Zn5S4Te [I-4m2, No. 119]; Stillinger-Weber (force field); lowest zone-centre optic mode frequency (negative when imaginary) 52.03 cm⁻¹
Cd2Zn2S3Se [P3m1]; r²SCAN; lowest zone-centre optic mode frequency (negative when imaginary) 33.86 cm⁻¹
AlGaNP [P3m1, No. 156]; GGA-PBEsol; lowest zone-centre optic mode frequency (negative when imaginary) 119.8 cm⁻¹
AlGaP2 [P3m1, No. 156], -0.8% uniaxial strain along [0001]; PET-MAD-S 1.6 (machine-learned potential); lowest zone-centre optic mode frequency (negative when imaginary) 96.41 cm⁻¹
CSi2O6 [C2, No. 5]; GGA-PBE; lowest zone-centre optic mode frequency (negative when imaginary) 125.9 cm⁻¹; one-third of the trace of the high-frequency dielectric tensor 2.742; n∞ (orientational average) 1.656
rock-salt ScAs [Fm-3m], +1% biaxial strain in the (001) plane; DFT-LDA; lowest zone-centre optic mode frequency (negative when imaginary) 243.5 cm⁻¹
GaS, two-dimensional crystal, +1.6% uniaxial strain in its plane, at right angles to a shortest lattice vector, other dimensions held; revPBE+D3(BJ); lowest zone-centre optic mode frequency (negative when imaginary) 66.21 cm⁻¹
C11b NbSi2; PET-OMat-S (machine-learned potential); lowest zone-centre optic mode frequency (negative when imaginary) 239.2 cm⁻¹
GaAlCO [R3m, No. 160]; GGA-PBE; lowest zone-centre optic mode frequency (negative when imaginary) 141.9 cm⁻¹
NiCoSi4 [P4/mmm, No. 123], +1% biaxial strain in the (001) plane; GGA-PBEsol; lowest zone-centre optic mode frequency (negative when imaginary) 177.1 cm⁻¹
Na2La2O3Se [Imm2]; MACE-MPA-0 (machine-learned potential); lowest zone-centre optic mode frequency (negative when imaginary) 56.80 cm⁻¹
Pb3CaS2Se2 [R-3m, No. 166]; PET-OMAD-S (machine-learned potential); lowest zone-centre optic mode frequency (negative when imaginary) 36.84 cm⁻¹
NiPt3Ge2Si2 [Pm, No. 6]; SevenNet-0 (machine-learned potential); lowest zone-centre optic mode frequency (negative when imaginary) 35.47 cm⁻¹
Sc2GaAlO6 [Cm]; SevenNet-0 (machine-learned potential); lowest zone-centre optic mode frequency (negative when imaginary) 73.44 cm⁻¹
α′-InAg3, +1.6% biaxial strain in the (111) plane; GGA-PBE; lowest zone-centre optic mode frequency (negative when imaginary) 79.49 cm⁻¹
Ge5Si [Imm2, No. 44], +1% biaxial strain in the (001) plane; GGA-PBEsol; lowest zone-centre optic mode frequency (negative when imaginary) 76.08 cm⁻¹
Sr2BaO3 [P-3m1, No. 164], -3% uniaxial strain along [0001]; rigid-ion Morse (force field); lowest zone-centre optic mode frequency (negative when imaginary) 92.49 cm⁻¹
TiCo2Al [P4/mmm], -2.4% uniaxial strain along [001], other dimensions held; DFT-LDA; lowest zone-centre optic mode frequency (negative when imaginary) 209.5 cm⁻¹
AlGaSb2 [P3m1, No. 156]; PET-MAD-S 1.6 (machine-learned potential); lowest zone-centre optic mode frequency (negative when imaginary) 49.07 cm⁻¹
Hg6S4SeTe [P3m1, No. 156]; GGA-PBEsol; lowest zone-centre optic mode frequency (negative when imaginary) 13.43 cm⁻¹
Cd2SeS [P-4m2, No. 115], +1.5% biaxial strain in the (001) plane; Stillinger-Weber (force field); lowest zone-centre optic mode frequency (negative when imaginary) 117.0 cm⁻¹
FeNa2O4 [Cmcm, No. 63]; PET-OMat-S (machine-learned potential); lowest zone-centre optic mode frequency (negative when imaginary) 45.37 cm⁻¹
hexagonal WC [P-6m2], +3.6% shear strain between [1-100] and [11-20]; GGA-PBEsol; lowest zone-centre optic mode frequency (negative when imaginary) 590.0 cm⁻¹
PbFe3 [Fm-3m, No. 225]; MACE-MPA-0 (machine-learned potential); lowest zone-centre optic mode frequency (negative when imaginary) 122.0 cm⁻¹